First-principles data

reaction Ir(C2H4)(Cp)* → Ir(C2H4)* + (Cp)* on Ir(100) by RPBE//rev-vdW-DF2 (remark: an adsorbate's ring lies on the surface, and has nearly left its metal) → activation barrier relative to the adsorbed reactant 0.55 eV
reaction Rh(CH2CHCHCH2)(Cp)* → Rh(cyclo[CCHCHCHCH])(CH2CHCHCH2)* + H* on Rh(211) precovered with 11.2 H per nm², supercell area of 1.78 nm² by rev-vdW-DF2 (remark: this method missed its lab check on clean surfaces' barriers) → activation barrier relative to the adsorbed reactant 0.52 eV, transition-state level on the energy profile, with the gas-phase reactant as zero -2.32 eV